Computed values

r2SCAN predicts that monoclinic ordered Cd₀.₂₅Zn₀.₇₅WO₄ (space group P2) ((100)-plane biaxial strain: +2%, cell clamped out of plane) has a lowest optical phonon frequency at Γ (imaginary shown as negative) of 58.74 1/cm, a one-third of the trace of the high-frequency dielectric tensor of 4.704 and a direction-averaged n(0) of 2.169.
PBEsol predicts that rhombohedral ordered Mg₀.₂₅Cd₀.₅Zn₀.₂₅O (space group R3m) ([0001], [11-20] shear strain component = +5.4%) has a lowest optical phonon frequency at Γ (imaginary shown as negative) of 24.84 1/cm.
MACE-MPA-0+D3(BJ) (machine-learned potential) predicts that tetragonal AgMn₂InTe₄ (space group I-42m) ((001)-plane biaxial strain: +1.5%, cell clamped out of plane) (remark: without LO-TO splitting) has an ω_max(Γ) of 174 1/cm.
HSE06 gives orthorhombic LaAg₃In₂ (space group Cmmm) a calculated E_gap of 0.00 eV.
PBEsol gives orthorhombic Zr₃Pd₄Bi₃As (space group I222) a bulk elastic modulus of 106 GPa.
r2SCAN predicts that monoclinic Li₂PbGeSe₃S (space group Cm) has an effective mass of electrons of 0.41 mₑ.
N12 predicts that tetragonal Zr₂CuGe (space group P4/mmm) (remark: without LO-TO splitting) has an ω_max(Γ) of 259 1/cm.
r2SCAN predicts that HfSi5C6 (space group R3) (+3% biaxial strain in the (0001) plane) has a lattice constant a of 5.696 angstrom, a c lattice constant of 14.92 angstrom, a theoretical density of 4.646 g/cc, an average distance from each atom to its closest neighbor of 1.921 angstrom, a d_min(Si–first shell) of 1.879 angstrom and a largest Si–ligand distance in the first coordination shell of 2.062 angstrom.
optB88-vdW gives beta-ZrMo₂O₈ (-0.75% [001] uniaxial strain) a calculated direct band gap of 3.038 eV.
HSE06+BSE predicts that cubic Ne (space group Pm-3n) has a binding energy E_bind of the lowest momentum-direct exciton of 3.970 eV, an energy of the first bright exciton of 10.45 eV and a refractive index at 589 nm including excitonic effects of 1.149. In experiments on Ne (solid, Fm-3m), the exciton binding energy is 4.12 eV (n=1 bulk exciton, J=1/2, gap minus n=1 energy).
LDA predicts that β-Ga₂Se₃ (space group Cc) ((001) biaxial strain, ε = +0.8%) has an energy relative to the unstrained structure of 0.860 meV per atom and a mean in-plane stress σ∥ (positive = tensile) of 0.694 GPa.
HSE06 gives orthorhombic NiGe (space group Pnma) (-3% biaxial strain in the (001) plane) a lowest optical phonon frequency at Γ (imaginary shown as negative) of 108.2 1/cm.
HISS predicts that cubic PtSi₂ (space group Fm-3m) has a volume of 15.6 A^3/atom.
WC gives YAlO₃ perovskite (+1.2% [100] uniaxial strain) a calculated direct band gap of 5.581 eV.
PBEsol predicts that orthorhombic MgNiAl₂ (space group Cmcm) has a ΔHf of -0.37 eV atom⁻¹.
v2-sregTM gives hexagonal WAs₂ (space group P6₄22) (in the TaAs₂ lattice) (remark: doubtful) a density of states within about 0.2 eV of the Fermi energy of 0.618 states/eV per atom.